{"formula": "C₆H₄CoN₄O₂", "sg": "P2₁2₁2₁, orthorhombic", "xc": "r²SCAN+rVV10", "electrons per atom (filled shells, N 2p)": 3.2, "band centre from the valence band top (filled shells, N 2p) [eV]": -5.56, "electrons per atom (filled shells, H 1s)": 0.7, "band centre from the valence band top (filled shells, H 1s) [eV]": -6.75}
{"formula": "Np₆KO₁₈", "sg": "P1, triclinic", "xc": "r²SCAN+U", "magnetic moment [μB/atom]": 0.04}
{"formula": "FeMoNb₂", "sg": "P4/mmm, tetragonal", "xc": "r2SCAN", "absorption of a small sphere in water (400 to 700 nm) [μm²/μm³]": 9.6, "absorption of a small sphere in water (700 to 1350 nm) [μm²/μm³]": 4.3}
{"formula": "GaHfCu₂", "sg": "P6₃/mmc, hexagonal", "xc": "r2SCAN", "shear modulus [GPa]": 68.3, "Young's modulus [GPa]": 178, "Poisson ratio": 0.30, "density [g/cm³]": 10.5, "hydrostatic bulk modulus [GPa]": 148, "universal anisotropy index": 0.04}
{"formula": "Ti₄La₃SrO₁₂", "sg": "P1, triclinic", "xc": "r²SCAN+U", "largest spin moment within a sphere [μB]": 0.65, "best other order less best altermagnet [meV per magnetic atom]": -85}
{"formula": "MgP", "sg": "P4₂/mnm, tetragonal", "xc": "r2SCAN", "electron mass (in the ab plane) [m_e]": 0.32, "electron mass (along c) [m_e]": 0.35}
{"formula": "Pu₂MnNa₃Se₆", "sg": "C2/m, monoclinic", "xc": "r²SCAN+rVV10", "magnetic moment [μB/atom]": 1.17}
{"formula": "RbSbP₂S₆", "sg": "P2₁, monoclinic", "xc": "r²SCAN with spin–orbit coupling", "valence spin splitting [meV]": 0.00, "valence spin splitting coefficient α [eV Å]": 0.07, "conduction spin splitting [meV]": 33, "conduction spin splitting coefficient α [eV Å]": 0.21}
{"formula": "D03 W₃Ta", "xc": "r2SCAN", "volume [Å³/atom]": 16.3}
{"formula": "SnTiF₆", "sg": "C2/c, monoclinic", "xc": "r2SCAN", "field gradient Vzz (Ti) [×10²¹ V/m²]": -5.29, "field gradient's asymmetry (Ti)": 0.61, "quadrupole coupling size (Ti) [MHz]": 31.6, "highest NQR line (Ti) [MHz]": 6.51, "field gradient Vzz (Sn) [×10²¹ V/m²]": -11.9, "field gradient's asymmetry (Sn)": 0.10}
{"formula": "Sc2AgAu3", "sg": "P4mm", "xc": "r2SCAN", "interband ε2 (0.5 eV)": 12, "interband ε2 (0.75 eV)": 8.1, "interband ε2 (1 eV)": 9.0, "interband ε2 (1.25 eV)": 13, "interband ε2 (1.5 eV)": 16, "interband ε2 (2 eV)": 20}
{"formula": "Ba2ZnP2", "sg": "Cmc21", "xc": "r²SCAN+rVV10", "elastic constant (C44) [GPa]": 21.3, "elastic constant (C55) [GPa]": 27.5, "elastic constant (C66) [GPa]": 34.3}
{"formula": "InSc₂C MAX phase", "xc": "r2SCAN", "remark": "metallic, and in good metals electrons carry most of the heat", "bulk over shear modulus": 1.47, "longitudinal sound speed [km/s]": 5.96, "transverse sound speed [km/s]": 3.56, "mean sound speed [km/s]": 3.94, "Debye temperature [K]": 443, "minimum lattice thermal conductivity [W/(m K)]": 1.0}
{"formula": "In₅Rh₄Ni", "sg": "P4/mmm, tetragonal", "xc": "r2SCAN", "states at the Fermi level [per eV per atom]": 0.38}
{"formula": "Pt₄Fe₅", "sg": "I4/mmm, tetragonal", "xc": "r2SCAN", "states at the Fermi level [per eV per atom]": 0.38}
{"formula": "Rh₂YbSiP", "sg": "I4mm, tetragonal", "xc": "r2SCAN", "permittivity at 633 nm (ε1)": -3.1, "permittivity at 633 nm (ε2)": 17}